MgMoN2 in P63/mmc, Pd substituting for Mg, 1 in 8
functional: PBEsol
energy of substitution: 5.09 eV

orthorhombic B3P2As in Pmm2, neutral B-site vacancy (site 3 of 4), periodic cell with 24 atoms
functional: HSE06
calculated gap between the highest occupied and lowest unoccupied levels: 0.000 eV

Nb2Pd9Sb in P4/mmm
functional: r2SCAN-L
D(E) averaged from about 0.4 eV below to about 0.4 eV above E_F: 0.704 states/eV per atom

tetragonal CaPtSiGe2 in I4mm, (100) facet, 4.4 Å thick film
functional: PET-MAD-S 1.6 (machine-learned potential)
surface formation energy: 0.85 J/m^2

Hf3Zr2S6Se4 in P3m1, neutral Hf vacancy (next to 6 Se), 45-atom cell, from the pure elements
functional: rVV10
remark: doubtful
defect formation energy: 6.81 eV

orthorhombic Ga2AlN3 in C2221, (110) facet, 12.7 Å thick film
functional: HSE06
ionization energy: 6.15 eV

Hf5TiN6 in P2/m, neutral Hf vacancy (site 2 of 3), 24-atom cell
functional: PBEsol
D(E) averaged from about 0.4 eV below to about 0.4 eV above E_F: 0.289 states/eV per atom

monoclinic Au4In4Te7Se in Cm
functional: GAM
formation enthalpy: -0.25 eV per atom

orthorhombic TiVO4 in P212121
functional: MACE-MPA-0 (machine-learned potential)
incompressibility: 174 GPa

tetragonal Ru2NiAl2 in I4mm
functional: PBEsol
remark: without LO-TO splitting
highest optical phonon frequency at Γ: 332 1/cm

cubic Mn4IrPt3Sn4 in P-43m
functional: PBEsol
formation enthalpy: -0.19 eV per atom

monoclinic Bi5SbS4Te5 in Cm, two-dimensional structure, 2L
functional: r2SCAN
remark: doubtful
electron affinity χ: 4.64 eV

rhombohedral Sr2PtNiO6 in R-3, (11-20) facet, 5.6 Å thick film
functional: PBEsol
electron affinity χ: 4.91 eV

tetragonal BeH2 in I-42d, (110) facet, 13.9 Å thick film
functional: LDA
remark: doubtful: it includes the strain energy of another functional's geometry
surface formation energy: 1.07 J/m^2

orthorhombic W6SeS3 in Amm2
functional: GFN1-xTB (tight binding)
D(E) averaged from about 0.4 eV below to about 0.4 eV above E_F: 0.695 states/eV per atom

monoclinic CsRbAg6Te3S in Cm
functional: HISS+SOC
calculated electronic band gap: 2.64 eV

CaMnCl6, neutral Ca-site vacancy in a sheet, periodic cell with 32 atoms
functional: WC
net spin magnetization integrated over the cell: 14 μB
largest atomic spin magnetic moment: 2.781 μB

B1 MgO
functional: r2SCAN
unit-cell edge length a: 4.195 angstrom
lab value: a = 4.213 Å (bulk)

rhombohedral KAg3ZrSe3S in R3m
functional: LAK
formation enthalpy: -0.92 eV per atom

Nb2RhS6, neutral S-site vacancy (site 1 of 3) in a sheet, 45-atom cell, chemical potentials of the pure elements
functional: r2SCAN+SOC
defect formation energy: 1.88 eV

rhombohedral Nb3N2 in R-3c, (0001) facet, 10.3 Å thick film
functional: HSE06
calculated electronic band gap: 0.00 eV

Pb4MgTe3Se2 in I4mm
functional: SCAN+rVV10
calculated electronic band gap: 0.92 eV

triclinic Y3Sb in P1, neutral Y-site vacancy (14-fold site), Y-rich limit, 32-atom supercell
functional: MACE-MPA-0 (machine-learned potential)
defect formation energy: 1.81 eV

SrPb3Cu2O6 in C2
functional: MACE-MPA-0 (machine-learned potential)
formation enthalpy: -1.27 eV per atom